RPBE//r2SCAN+rVV10 run on H-covered AlN(0001)-2×2 with N adatoms, neutral As atom on N's site, cell area 1.00 nm² (remark: r2SCAN+rVV10 missed its lab check; includes a rearrangement of the surface) finished: segregation energy from the sixth atomic layer to an adatom's place (negative if favourable) = -4.44 eV, segregation energy from the sixth atomic layer to the second atomic layer (negative if favourable) = -4.45 eV, segregation energy from the sixth atomic layer to the fourth atomic layer (negative if favourable) = -0.39 eV
ωB97X-D3(BJ) run on gaseous Y(NH2)(NEtMe)2⁻, doublet, anion of: amidobis(ethylmethylamido)yttrium finished: ZPE correction = 6.555 eV
r2SCAN on HSE06 geometries run on diamond (C), Ni_C, charge -2, spin 1, about C3v symmetry, nucleus: C with 4 C at 1.48 to 1.56 Å, 2.51 Å from the atom with the most spin, mean of 3 alike finished: local spin population from Voronoi analysis = 0.013 electrons
RPBE//rev-vdW-DF2 run on reaction (Cp)* → cyclo[CCHCHCHCH]* + H* on Si-terminated hexagonal MoSi2(10-11) (remark: not checked against measurements) finished: energy change of the surface reaction, each species adsorbed on its own = -0.31 eV
HISS run on O interstitial close to the Si(111)/SiO₂ interface, in a-SiO₂, 2.9 Å from interface 1, nearest neighbours 1 O + 1 Si (q = 0) and 2 Si (q = -2) (remark: one site in one model; one charge is only metastable; includes a wider rearrangement of the stack; the same calculation in HSE06 missed its lab check) finished: Et − Ev (-1/-2), Si = -0.01 eV
r2SCAN with a full core hole run on amorphous indium gallium zinc oxide with an atomic ratio of In:Ga:Zn = 3:1:2, O atom (neighbours Ga at 1.87 Å (which has 4 O), Zn at 2.19 Å (4 O), In at 2.31 Å (5 O), In at 2.35 Å (5 O); 2.79 Å from the defect) at an O vacancy (charge +2; the missing O was bonded to 3 In and 1 Zn; nearest metals In at 2.4 Å, In at 2.4 Å, In at 2.4 Å, Zn at 2.9 Å and In at 3.2 Å), broadening of 1 eV, energy axis shifted so the ZnO peak matches experiment (remark: such values missed their lab check; a learned potential made the glass) finished: photon energy at which the O K-edge absorption cross section first reaches 0.25 Mb = 531.46 eV, centroid energy of the O K-edge absorption spectrum between 528 and 548 eV = 538.46 eV, oxygen K-edge absorption peak energy (1st of 3 peaks) = 533.6 eV, O K-edge XAS peak position (peak 2 of 3) = 540.4 eV, O K-edge XANES peak position (peak 3 of 3) = 545.9 eV
r2SCAN on rescaled RPBE geometries run on Ni in Fm-3m, interstitial I, ferromagnetic, most stable site, I taken from I2 gas (remark: not checked against measurements; the lowest interstitial has a host atom off its site, which may take a high barrier to reach; in the undisturbed crystal it would dissolve less, bind to vacancies more strongly and perhaps move faster; the small cell strains the interstitial, raising its energy; this functional tends to overestimate metals' moments) finished: solution energy without ZPE correction = 7.75 eV, ZPE-corrected solution energy (ZPE from RPBE) = 7.77 eV
PBEsol + harmonic transition-state theory on rescaled r2SCAN geometries and vibrations run on hexagonal TaN in P6̄2m, Arᵢ migration, Ar kicks out N and occupies its site en route, direction of slowest transport, parallel to the (001) plane (remark: not checked against measurements; the small cell strains the interstitial, raising its energy; the small cell strains the saddle, raising its energy; one saddle of the network is mostly a move of host atoms, with an assumed prefactor; a lower path may have been missed; most of the impurity would be trapped at vacancies, so a measured diffusivity would be lower) finished: log₁₀ D (D in m²/s) at 100 °C = -53.7, log₁₀ D (D in m²/s) at 400 °C = -32.2, log₁₀ D (D in m²/s) at 800 °C = -22.2, activation energy for diffusion from the Arrhenius slope at 400 °C = 3.58 eV, log10 of the diffusion pre-exponential factor D0 (m²/s) at 400 °C = -5.4
HSE06 on r2SCAN geometries run on amorphous indium gallium zinc oxide with an atomic ratio of In:Ga:Zn = 1:1:2, Zn atom (bonded to 5 O; 2.92 Å from the defect) at interstitial H (charge +1; as a hydroxyl; nearest metals Zn at 2.4 Å, In at 2.6 Å, In at 2.7 Å, Zn at 2.9 Å and Zn at 3.0 Å) (remark: such values missed their lab check; a learned potential made the glass; the sign means little, as η is near 1) finished: ⁶⁷Zn C_Q = -17.9 MHz
transition-state theory with Eckart tunneling on PW6B95-D3(BJ)//ωB97X-D3(BJ) run on gas-phase abstraction MoH2(EtCp)2 + OH → MoH2(cyclo[C(CHCH3)CHCHCHCH])(EtCp) + H2O (remark: not checked against measurements; overstated, as the saddle lies below the reactants) finished: log10 of the high-pressure-limit rate constant (cm³ molecule⁻¹ s⁻¹) at 100 °C = -9.3, log10 of the high-pressure-limit rate constant (cm³ molecule⁻¹ s⁻¹) at 200 °C = -9.3, log10 of the high-pressure-limit rate constant (cm³ molecule⁻¹ s⁻¹) at 300 °C = -9.5, log10 of the high-pressure-limit rate constant (cm³ molecule⁻¹ s⁻¹) at 400 °C = -9.9
LC-ωPBE-D3(BJ)/SMD//B3LYP-D4 run on In–O bond cleavage by F⁻ in the indium silicate cluster model In(OH)₂(H₂O)-OSi(OH)₃ in aqueous solution, microsolvated by 3 extra waters, 1 mol/L etchant, metal binds the entering ligand first (remark: this method missed its lab check; the change with temperature is unreliable; the metal has fewer neighbors than in many solids, so may react far more easily than its film; the metal may hold too few waters; ωB97M-V's barriers on metals are below measured ones; forms with a further bridge, which can be much lower, were left out) finished: log10 of the pseudo-first-order Eyring rate constant per bond in s⁻¹ at 80 °C and 1 mol/L etchant = 8.8
optB88-vdW//rev-vdW-DF2 run on reaction Ti(HN(CH3)2)(N(CH3)2)2CpN* → Ti(N(CH3)2)2CpN* + HN(CH3)2* on N/Ti-terminated TiN(100) (remark: the same calculation in rev-vdW-DF2 missed its lab check; only an estimate, as no saddle converged) finished: Ea from the adsorbed reactant = 0.27 eV
r2SCAN meta-GGA run on amorphous In-Ga oxide (In:Ga = 1:5), O atom (bonded to 3 Ga; 2.97 Å from the defect) at interstitial H (charge -1; as a hydroxyl; nearest metals Ga at 2.2 Å, In at 2.6 Å, Ga at 2.8 Å, Ga at 2.8 Å and Ga at 3.1 Å) (remark: not checked against measurements; a learned potential made the glass; metals trap two of the electrons, and in HSE06 such forms are almost never as stable as charge +1; includes a lasting rearrangement of the glass; without the cell's charged background, about 0.2 eV higher per unit of positive charge; with the core hole its sign may differ) finished: initial-state O 1s binding energy relative to the average for oxygen in the defect-free film = -0.10 eV, initial-state O 1s core-level binding energy shift relative to the same atom in the defect-free structure = -0.63 eV
optB88-vdW on rev-vdW-DF2 geometries run on clean Co(0001), ordered monolayer of the carboxylic acid C19H38O2 (R-COOH → RCOO* + ½ H2, R = octadecyl), 5.44 molecules/nm², 2 per cell (remark: not checked against measurements; noisy by about 0.05 eV) finished: WF of the uncoated surface = 5.24 eV
r2SCAN meta-GGA run on cubic AlNi in Pm3̄m, vacancy-mediated migration of Bi, from substitutional Bi on the Ni sublattice plus an Ni vacancy, the most stable pair having Bi on an Al site finished: m_Bi at the TS = 0 Bohr magnetons, defect relaxation volume in the saddle-point configuration = 22.3 Å^3, d_min(Bi-Ni) at the TS = 2.43 Å, d_min(Bi-Al) at the TS = 2.78 Å
r2SCAN ΔSCF on r2SCAN+rVV10 geometries run on clean Rh(111), surface Rh atom (bonded to 9 Rh, and to In of the adsorbate; 0.1 Å below the adsorbate-free surface's top heavy atom; one of 3 alike) beside intact adsorbed InCl3, at a coverage of 1.01/nm² (remark: its lab check passed, but had no case like this; at best metastable, as a reacted form is lower) finished: Rh 3d5/2 core-level binding energy relative to EF (calibrated against one experimental peak) = 306.73 eV, Rh 3d5/2 core-level shift with respect to the substrate line = -0.49 eV, initial-state term of ΔEB(Rh 3d5/2) relative to the substrate line = -0.60 eV, Rh 3d5/2 final-state shift vs. the substrate line = 0.11 eV